Simulation summary

Q: What does r2SCAN meta-GGA give for Ca2Zn3Al [#69]?
A: The field gradient Vzz (Al) is 3.32 ×10²¹ V/m², the field gradient's asymmetry (Al) is 0.03, the quadrupole coupling size (Al) is 11.8 MHz and the highest NQR line (Al) is 3.53 MHz.

Q: What does r2SCAN meta-GGA give for L10 CoNi?
A: The mean Bader basin volume (Co) is 10.5 Å³ and the mean Bader basin volume (Ni) is 10.8 Å³.

Q: What does r2SCAN meta-GGA give for Lu(CH3ON)2(HCO2)3 [#5]?
A: The mean Bader charge (N) is -1.33 e, the mean Bader charge (H) is 0.26 e, the mean Bader charge (Lu) is 2.34 e, the mean Bader charge (C) is 1.66 e and the mean Bader charge (O) is -1.29 e.

Task: estimate the r2SCAN meta-GGA result for NaAsS2 [#14].
Answer: field gradient Vzz (Na) 0.65 ×10²¹ V/m², field gradient's asymmetry (Na) 0.61, quadrupole coupling size (Na) 1.64 MHz, highest NQR line (Na) 0.869 MHz, field gradient Vzz (As) -22.0 ×10²¹ V/m² and field gradient's asymmetry (As) 0.40

Task: estimate the r²SCAN+rVV10 shifted to the HSE06 gap result for C6H16Cl4N2Pb [#14].
Answer: refractive index at 589 nm (perpendicular to the bc plane) 1.76, refractive index at 589 nm (along b) 1.77 and refractive index at 589 nm (along c) 1.80

Task: estimate the r2SCAN meta-GGA result for Sc2Au2Zn15 [#166].
Answer: volume 15.3 Å³/atom

Q: What does r2SCAN meta-GGA give for Ba2Eu2Cu2Ti2O11 [#123]?
A: The log moment slope with log volume is 0.13 and the hydrostatic bulk modulus is 141 GPa.

Q: What does HSE06 hybrid DFT give for Bi5Ru2O12 [C2/m]?
A: The theoretical least direct gap is 1.61 eV.

Task: estimate the r2SCAN meta-GGA result for NdHO [#129].
Answer: shear modulus 61.1 GPa, Young's modulus 155 GPa, Poisson ratio 0.27, density 6.17 g/cm³, hydrostatic bulk modulus 113 GPa and universal anisotropy index 0.01

Task: estimate the r²SCAN+rVV10 result for Rb4H2IBr [#10].
Answer: volume 35.4 Å³/atom

Task: estimate the r2SCAN meta-GGA result for SrMgF4 [#4].
Answer: energy of formation -4.02 eV/atom

Task: estimate the r²SCAN+rVV10 result for K2NaIBr6 [#2].
Answer: mean Bader basin volume (K) 22.7 Å³, mean Bader basin volume (Na) 10.2 Å³, mean Bader basin volume (I) 31.3 Å³ and mean Bader basin volume (Br) 39.6 Å³